When Mn2Fr3Br8 in R-3m is calculated with r²SCAN+U+rVV10, the Mn–Br nearest-neighbor distance is 2.45 Å and the Fr–Br nearest-neighbor distance is 3.59 Å.
When Yb2Na2B2TeO10 in P21/c is calculated with DFT-r2SCAN, the B–O nearest-neighbor distance is 1.34 Å, the Te–O nearest-neighbor distance is 1.90 Å, the Yb–O nearest-neighbor distance is 2.17 Å and the Na–O nearest-neighbor distance is 2.31 Å.
We ran r²SCAN+U on Na2FeCO7P in P21/m and found that its C–O nearest-neighbor distance is 1.24 Å, its P–O nearest-neighbor distance is 1.53 Å, its Fe–O nearest-neighbor distance is 1.99 Å and its Na–O nearest-neighbor distance is 2.24 Å.
When Zr4NbC4 in I4/m is calculated with DFT-r2SCAN, the Zr–C nearest-neighbor distance is 2.22 Å and the Nb–C nearest-neighbor distance is 2.25 Å.
We ran r²SCAN+U on NiCo2Mn3P6O24 in P1 and found that its P–O nearest-neighbor distance is 1.48 Å, its Mn–O nearest-neighbor distance is 1.82 Å, its Ni–O nearest-neighbor distance is 1.96 Å and its Co–O nearest-neighbor distance is 2.09 Å.
When PtIrSi2 in Pmc21 is calculated with DFT-r2SCAN, the Ir–Si nearest-neighbor distance is 2.39 Å and the Pt–Si nearest-neighbor distance is 2.43 Å.
When VNi3Se2S2 in Cmm2 is calculated with DFT-r2SCAN, the V–S nearest-neighbor distance is 2.20 Å, the Ni–S nearest-neighbor distance is 2.23 Å and the V–Se nearest-neighbor distance is 2.33 Å.
When Zn3AgBa2Sb4 in P-4m2 is calculated with r²SCAN+rVV10, the Zn–Sb nearest-neighbor distance is 2.65 Å, the Ag–Sb nearest-neighbor distance is 2.85 Å and the Ba–Ag nearest-neighbor distance is 3.58 Å.
We ran DFT-r2SCAN on IrRhCr2 in Pmmm and found that its Cr–Ir nearest-neighbor distance is 2.66 Å and its Cr–Rh nearest-neighbor distance is 2.67 Å.
We ran DFT-r2SCAN on Pr5Sn3 in I4/mcm and found that its first-neighbor distance r(Pr–Pr) is 3.20 Å, its first-neighbor distance r(Sn–Sn) is 3.20 Å and its Pr–Sn nearest-neighbor distance is 3.28 Å.
When Cs2Cu3TiF12 in P21/c is calculated with r²SCAN+U, the Ti–F nearest-neighbor distance is 1.87 Å, the Cu–F nearest-neighbor distance is 1.90 Å and the Cs–F nearest-neighbor distance is 3.08 Å.
When Ga6CuSr in P4/mmm is calculated with DFT-r2SCAN, the first-neighbor distance r(Ga–Ga) is 2.48 Å, the Cu–Ga nearest-neighbor distance is 2.55 Å and the Sr–Ga nearest-neighbor distance is 3.34 Å.
We ran r²SCAN+rVV10 on InLaSb2 in P4/mmm and found that its In–Sb nearest-neighbor distance is 3.34 Å and its La–Sb nearest-neighbor distance is 3.34 Å.
We ran DFT-r2SCAN on Hf2Ni2Zn3 in C2/m and found that its Ni–Zn nearest-neighbor distance is 2.45 Å and its Hf–Ni nearest-neighbor distance is 2.60 Å.
When FeCo2Se4 in Cm is calculated with DFT-r2SCAN, the Co–Se nearest-neighbor distance is 2.37 Å and the Fe–Se nearest-neighbor distance is 2.47 Å.
When VNb3Ti in P21/m is calculated with DFT-r2SCAN, the Nb–V nearest-neighbor distance is 2.74 Å, the Ti–V nearest-neighbor distance is 2.76 Å and the first-neighbor distance r(Nb–Nb) is 2.78 Å.
We ran DFT-r2SCAN on SrWO4 (strontium tungstate) in P21/c and found that its W–O nearest-neighbor distance is 1.77 Å and its Sr–O nearest-neighbor distance is 2.55 Å.
We ran DFT-r2SCAN on TaZr3Sc2N6 in C2/m and found that its Ta–N nearest-neighbor distance is 2.21 Å, its Sc–N nearest-neighbor distance is 2.23 Å and its Zr–N nearest-neighbor distance is 2.28 Å.
We ran r²SCAN+rVV10 on InNa5Se4 in P21/m and found that its In–Se nearest-neighbor distance is 2.60 Å and its Na–Se nearest-neighbor distance is 2.79 Å.
We ran DFT-r2SCAN on SrAl2Cm2O7 in I4/mmm and found that its Al–O nearest-neighbor distance is 1.86 Å, its Cm–O nearest-neighbor distance is 2.35 Å and its Sr–O nearest-neighbor distance is 2.63 Å.
When AcCe2Rb3S6 in C2/m is calculated with r²SCAN+rVV10, the Ce–S nearest-neighbor distance is 2.89 Å, the Ac–S nearest-neighbor distance is 2.99 Å and the Rb–S nearest-neighbor distance is 3.31 Å.
When Sn2NiCoLa6 in I4/mmm is calculated with DFT-r2SCAN, the La–Co nearest-neighbor distance is 2.52 Å, the La–Ni nearest-neighbor distance is 2.52 Å and the La–Sn nearest-neighbor distance is 3.76 Å.
We ran DFT-r2SCAN on Zr5NiSb9 in P4/n and found that its Ni–Sb nearest-neighbor distance is 2.53 Å and its Zr–Sb nearest-neighbor distance is 2.95 Å.
When InTi4PN2 in P-6m2 is calculated with DFT-r2SCAN, the Ti–N nearest-neighbor distance is 2.09 Å, the Ti–P nearest-neighbor distance is 2.47 Å and the Ti–In nearest-neighbor distance is 2.98 Å.
When Bi4SnBa2 in I4/mmm is calculated with r²SCAN+rVV10, the Ba–Sn nearest-neighbor distance is 3.45 Å and the first-neighbor distance r(Bi–Bi) is 3.45 Å.
When Al3TiSc12 in P4/mmm is calculated with DFT-r2SCAN, the first-neighbor distance r(Sc–Sc) is 3.12 Å, the Sc–Al nearest-neighbor distance is 3.14 Å and the Sc–Ti nearest-neighbor distance is 3.14 Å.
When BiSeO3Br in P212121 is calculated with DFT-r2SCAN, the Se–O nearest-neighbor distance is 1.71 Å, the Bi–O nearest-neighbor distance is 2.18 Å and the Bi–Br nearest-neighbor distance is 2.86 Å.
We ran r²SCAN+U on V2O3 (vanadium sesquioxide) in Pbca and found that its V–O nearest-neighbor distance is 1.95 Å.
We ran r²SCAN+rVV10 on MnRb2Se3 in Cmcm and found that its Mn–Se nearest-neighbor distance is 2.37 Å and its Rb–Se nearest-neighbor distance is 3.44 Å.
When In3Pt4MgSr2 in P-4m2 is calculated with DFT-r2SCAN, the Pt–In nearest-neighbor distance is 2.65 Å, the Mg–Pt nearest-neighbor distance is 2.70 Å and the Sr–Pt nearest-neighbor distance is 3.45 Å.
We ran r²SCAN+rVV10 on C16H6O10V2 in I4122 and found that its H–C nearest-neighbor distance is 1.08 Å, its C–O nearest-neighbor distance is 1.26 Å, its first-neighbor distance r(C–C) is 1.39 Å and its V–O nearest-neighbor distance is 1.79 Å.
We ran r²SCAN+rVV10 on C6H4BrHgNO2 in C2/c and found that its H–C nearest-neighbor distance is 1.08 Å, its C–O nearest-neighbor distance is 1.25 Å, its N–C nearest-neighbor distance is 1.34 Å, its first-neighbor distance r(C–C) is 1.38 Å, its N–Hg nearest-neighbor distance is 2.26 Å and its Hg–Br nearest-neighbor distance is 2.65 Å.